A Zn atom (bonded to 6 O; to 5 O without the defect; 3.98 Å from the defect) at interstitial H (charge -1; as H on metal; nearest metals Zn at 1.7 Å, Zn at 1.8 Å, In at 2.2 Å, Zn at 2.5 Å and In at 3.2 Å) in InGaZnO₄ in the amorphous state was studied in HSE06 on r²SCAN geometries (remark: such values missed their lab check; a learned potential made the glass; usually not the lowest form at this charge), where its quadrupole coupling C_Q of ⁶⁷Zn equals 9.6 MHz.

Within LAK on r²SCAN geometries, a Zn atom (bonded to 4 O; 2.94 Å from the defect) at an O vacancy holding one H (charge -1; as H on metal; the missing O was bonded to 4 Zn; nearest metals Zn at 1.6 Å, Zn at 1.8 Å, Zn at 1.9 Å, Zn at 2.1 Å and Zn at 2.9 Å) in amorphous Ga-Zn-O with Ga:Zn = 1:2 (remark: such values missed their lab check; a learned potential made the glass; it may ionize in a larger cell; metals trap two of the electrons, and in HSE06 such forms are almost never as stable as charge +1) is found to have a quadrupole coupling C_Q of ⁶⁷Zn of 19.1 MHz.

A Zn atom (bonded to 4 O; 2.66 Å from the defect) at interstitial H (charge +1; as a hydroxyl; nearest metals Ga at 2.3 Å, Zn at 2.7 Å, In at 2.7 Å, Ga at 2.9 Å and In at 2.9 Å) in amorphous multicomponent oxide with In, Ga and Zn cations in a mole ratio of 1:3:2 was studied in LAK on r²SCAN geometries (remark: such values missed their lab check; a learned potential made the glass), where its quadrupole coupling C_Q of ⁶⁷Zn equals -20.4 MHz.

Within HSE06 on r²SCAN geometries, a Zn atom (bonded to 5 O; to 4 O without the defect; 3.60 Å from the defect) at interstitial H (charge -1; as H on metal; nearest metals In at 1.7 Å, In at 2.1 Å, In at 3.1 Å, Ga at 3.2 Å and Ga at 3.4 Å) in amorphous multicomponent oxide with In, Ga and Zn cations in a mole ratio of 4:1:1 (remark: such values missed their lab check; a learned potential made the glass; usually not the lowest form at this charge; the sign means little, as η is near 1) is found to have a quadrupole coupling C_Q of ⁶⁷Zn of -24.7 MHz.